Al(CH3CH(CH2)CH3)2F* → Al(CH3CH(CH2)CH3)2* + F* on the Al/Rh-terminated RhAl(110) surface by rev-vdW-DF2 -> dTS(Al-F), breaking bond 4.27 Å, imaginary frequency of the transition state (magnitude, rigid slab) 44 1/cm, net charge on the adsorbate at the saddle point (Bader partitioning) -0.33 e, ZPVE correction to the forward barrier height -0.01 eV